Computed values

amorphous phase of InGaZnO<sub>4</sub> (270 K/ps quench), O atom (bonded to 2 In, 1 Ga and 1 Zn; 2.93 Å from the defect) at interstitial H (charge -1; as H on metal; nearest metals Zn at 1.6 Å, In at 1.9 Å, Zn at 2.9 Å, In at 3.1 Å and Ga at 3.2 Å) by HSE06 on r2SCAN geometries (remark: such values missed their lab check; a learned potential made the glass; usually not the lowest form at this charge; the sign means little, as η is near 1) -> ¹⁷O NMR quadrupolar coupling parameter C_Q -1.94 MHz